First-principles data

r2SCAN+rVV10 predicts that an In atom (in C2H6In; bonded to 2 C, and to Si of the surface) of the adsorbed product of the step Si-H* + InMe3 → Si-InMe2* + CH4 on Si0.5Ge0.5(100)-(2×1) with the dangling bond of every dimer atom saturated by one H (coverage 0.82 per nm²) (remark: one random arrangement of the alloy; the product may have lower forms) has a shortest bond length In-C of 2.16 Å, a longest bond length In-C of 2.17 Å, a bond length In-Si (to the surface) of 2.61 Å and a height above the adsorbate-free surface's top heavy atom of 2.0 Å.